We ran r2SCAN meta-GGA on HfNi5Sb in P4/mmm, tetragonal and found that its interband imaginary permittivity ε″ at 3 eV is 13 and its interband imaginary permittivity ε″ at 5 eV is 9.2.

We ran r2SCAN+rVV10 on YPSe3S in P-1, triclinic and found that its bulk/shear modulus ratio is 1.84, its speed of longitudinal sound waves is 3.12 km s⁻¹, its S-wave velocity VS is 1.75 km s⁻¹, its vm is 1.95 km s⁻¹, its Debye temperature θD is 196 K and its lower limit of lattice thermal conductivity is 0.42 W/m·K.

We ran r2SCAN meta-GGA on Ba6Au2As in Pnnm, orthorhombic and found that its ωp is 1.45 eV, its Fermi-surface rms average of vF is 2.22 ×10⁵ m/s, its product of electrical resistivity ρ and carrier mean free path λ is 57.0 ×10⁻¹⁶ Ω m², its lowest Drude plasma frequency is 1.23 eV, its largest principal value of ωp is 1.72 eV and its electrical resistivity times electron mean free path (ρ·λ) for transport along the best axis is 44.2 ×10⁻¹⁶ Ω m².

We ran r2SCAN meta-GGA on Y3Ag4Al2 in C2/m, monoclinic and found that its elastic tensor component C11 is 120 GPa, its elastic tensor component C12 is 63.1 GPa, its elastic tensor component C13 is 50.8 GPa, its elastic tensor component C22 is 147 GPa, its elastic tensor component C23 is 58.0 GPa and its elastic tensor component C33 is 114 GPa.